Calculated properties

| Crystal | Space group | Case | Method | Remark | Result |
|---|---|---|---|---|---|
| Pt (111), bare | - | reaction MoO2Cl2 → MoO2Cl* + Cl*, supercell area 1.07 nm², p_gas = 10 Pa | transition-state theory on optB88-vdW//r2SCAN+rVV10 | r2SCAN+rVV10 missed its lab check on sticking probabilities; a higher saddle may lie on the way; a lower path may exist; its electronic state is in doubt; the adsorbed molecule has a nearly broken bond | Arrhenius activation energy of the reaction from the adsorbed state (250 °C) 0.10 eV; log10 of the rate constant of the reaction from the adsorbed state in s⁻¹ (250 °C) 12.2; log10 of the forward rate per site in s⁻¹, ignoring the reverse reaction (250 °C) 4.2 |
| copper (Cu) | Fm-3m | Sc replacing Cu at the peak of the γ-surface path for a 1/2[1-10] displacement on (110) | PBEsol on r2SCAN geometries | not checked against measurements; the reference site may not be converged | segregation energy (on the site nearest the fault plane, negative if bound) -0.255 eV |
| SiH3Br* → SiH3* + Br* on Si-terminated C54-TiSi2(111) (17.6 preadsorbed Si/nm²) | - | 1.36 nm² surface supercell | r2SCAN+rVV10//rev-vdW-DF2 | the same calculation in rev-vdW-DF2 missed its lab check on clean surfaces' barriers; the layer has a lower arrangement that the search missed; the surface itself rearranges; counts from the reactant's rearranged layer; the search may have missed a lower arrangement of the layer; the clean surface's value is doubtful; it binds differently on the clean surface | energy of the transition state less that on the clean surface, both relative to the gas 0.31 eV |
| m-Hf0.5Zr0.5O2 (space group P21/c) with substitutional V at 12.5% of cation sites and N at 6.25% of anion sites | - | σ = 0, single SQS configuration, Hf14Zr14V4O60N4 | LDA | not checked against measurements | shortest edge of the pseudocubic cell 5.039 Å; middle edge of the pseudocubic cell 5.115 Å; longest edge of the pseudocubic cell 5.249 Å |
| c-boron nitride | - | sulfur at the nitrogen position (S_N), +1 charge state, 1 × 10²⁰ defects per cm³, excluding phonon scattering by free carriers | r2SCAN + T-matrix and Boltzmann transport | this method missed its lab check on dopants that give free carriers; the defect's scattering is probably a little low | lattice thermal conductivity at 300 K (free paths limited by boundaries to 20 nm) 58.3 W/(m K); lattice thermal conductivity at 300 K (free paths limited by boundaries to 100 nm) 153 W/(m K); lattice thermal conductivity at 300 K (free paths limited by boundaries to 1000 nm) 318 W/(m K) |
| amorphous LaAlO3 | - | reaction La-O + H2O → La-OH + H-O of one molecule with one La-O bond, at one 2.67 Å bond picked as typical, with the attacked La bonded to 7 O, and the leaving O to 1 Al and 3 La at angles of 100°, 102° and 103° to the bond | r2SCAN+rVV10 | a learned potential made the glass; other bonds change too; the molecule falls apart with no barrier; includes a lasting rearrangement of the glass | zero-point correction to the reaction energy (from the free gas and the empty glass) 0.14 eV |
| amorphous HfO2 with 6.7 OH per 100 Å² of surface | - | reaction O-H* + MoO2Cl2 → O-MoO2Cl* + HCl at a full inhibitor layer of butanethiol (bound by BuSH + OH* → C4H9S* + H2O; 3.3 per nm²), less one molecule per cell,, supercell area 1.19 nm², p_gas = 10 Pa | transition-state theory on r2SCAN+rVV10 | not checked against measurements; one patch of a glass that a learned potential made; with estimated vibrations | Arrhenius activation energy of the reaction from the adsorbed state (400 °C) 0.55 eV; log10 of the prefactor of the reaction from the adsorbed state in s⁻¹ (400 °C) 13.2; log10 of the rate constant of the reaction from the adsorbed state in s⁻¹ (400 °C) 9.1; log10 of the reverse rate constant in s⁻¹ (400 °C) 11.1; Arrhenius activation energy of desorption of the gaseous product (400 °C) 0.35 eV; log10 of the prefactor of desorption of the gaseous product in s⁻¹ (400 °C) 15.7 |
| niobium trialuminide (NbAl3) | I4/mmm | H bound to the Nb vacancy, H coordinated by 4 Al | r²SCAN | - | vibrational energy ħω of H in the fixed host (lowest of three modes) 78 meV; vibrational energy ħω of H in the fixed host (middle of three modes) 78 meV; vibrational energy ħω of H in the fixed host (highest of three modes) 98 meV |
| β-Si3N4(0001) with 6.0 NH2 and 6.0 NH per nm² | - | Hf atom (in C4H14HfN3; bonded to 3 N, and to 2 N of the surface) of the adsorbed product of the step N-Hf(NMe2)3* + NH3 → N-Hf(NH2)(NMe2)2* + HNMe2 (earlier: Hf(NMe2)4 binds at N-H and loses NMe2 as HNMe2), coverage 0.67 per nm² | PBEsol ΔSCF on r2SCAN+rVV10 geometries | its lab check passed, but had no case like this; its calibration, in a metal, may not carry over; the product may have lower forms; less sure for a transition metal in a compound | core-level Hf 4f7/2 binding energy (from the vacuum level of the adsorbate-free surface, calibrated to one measured line) 18.76 eV |
| hydroxylated (0001) surface of α-Al2O3 with a bridging OH density of 15.3 nm⁻² | - | C atom (in C10H14IrO4; bonded to 3 H and C; one of 4 alike) of the adsorbed product of the step O-H* + Ir(acac)3 → O-Ir(acac)2* + Hacac, adsorption density 0.73 nm⁻² | r2SCAN+rVV10 | the product may have lower forms | bond length C-H 1.09 Å; bond length C-C 1.50 Å; height above the adsorbate-free surface's top heavy atom 4.2 Å |
| a-SiN:H with 20 at.% H (Si44N62H26 model) | - | reaction Si-H + HF → Si-F + H2 of one molecule with one Si-H bond, at one 1.48 Å bond picked for a low transition state, with the attacked Si bonded to H at 1.48, N at 1.69, N at 1.72 and N at 1.78 Å, and the leaving H to 1 Si, with the molecule beside it, before it reacts | r2SCAN+rVV10 | the glass is a bond-switching model | distance from the attacked Si to the leaving H 1.48 Å; distance from the attacked Si to the molecule's F 5.08 Å; distance from the molecule's F to the transferred H 1.01 Å; distance from the leaving H to the transferred H 3.84 Å |
| tungsten disilicide (WSi2) | I4/mmm | freestanding [110]-oriented nanowire, 0.82 nm in diameter,, 18 atoms per unit cell, composition W6Si12 | PBEsol on rescaled r2SCAN geometries | this method missed its lab check on elements' work functions; partly reconstructed from the ideal cut | work function 4.67 eV |
| reduced-density amorphous InGaZnO4 (ρ = 5.53 g cm⁻³) | - | O atom (bonded to 1 Ga and 2 Zn; 3.32 Å from the defect) at interstitial H (charge +1; as a hydroxyl; nearest metals Zn at 2.3 Å, Ga at 2.5 Å, In at 2.6 Å, Zn at 2.8 Å and In at 2.9 Å) | LAK on r2SCAN geometries | such values missed their lab check; a learned potential made the glass | quadrupole coupling C_Q of ¹⁷O 4.47 MHz |
| the transition state of the gas-phase protolysis CoCp2 + HI → CoCpI + CpH | - | doublet path, step 1 of 2 | ωB97X-D3(BJ) | - | H-C distance (bond that the reaction forms) 1.35 Å; H-C Mayer bond order (bond that the reaction forms) 0.44 |
| single Cu atom on freestanding 1H-WSe2 monolayer with one Se vacancy in the top Se layer | - | - | RPBE on r2SCAN+rVV10 geometries | not checked against measurements; the path crosses beside the opening | barrier to pass through the sheet from where it lands (from above) 3.85 eV; barrier to pass through the sheet from where it lands (from below) 2.25 eV |
| non-crystalline In–Ga–Zn oxide with [In]:[Ga]:[Zn] = 2:3:1 | - | O atom (bonded to 2 In and 1 Ga; 2.82 Å from the defect) at an O vacancy (charge 0; the missing O was bonded to 1 In and 2 Ga; nearest metals Ga at 1.4 Å, Ga at 1.7 Å, In at 2.3 Å, Ga at 3.5 Å and Zn at 3.6 Å) | LAK on r2SCAN geometries | such values missed their lab check; a learned potential made the glass | quadrupole coupling C_Q of ¹⁷O 4.39 MHz |